α-quartz SiO2(10-10) with 7.6 vicinal silanols per nm², after replacing 5.3 OH per nm² by Cl, removal of one surface atom as SiCl4(g), 1.31 nm² surface cell / r2SCAN+rVV10 (remark: not checked against measurements; an upper bound) / removal energy (at the easiest site found, with any ligands taken from the surface): 7.22 eV
reorganized amorphous Ta2O5 surface with OH termination after HCl adsorption to a coverage of 1.6 nm⁻², removal of one surface atom as H2O(g), 1.27 nm² surface cell / RPBE//r2SCAN+rVV10 (remark: not checked against measurements; an upper bound; one patch of a glass that a learned potential made; the starting surface has a lower form) / removal energy (at the easiest site found, with any ligands taken from the surface): 0.39 eV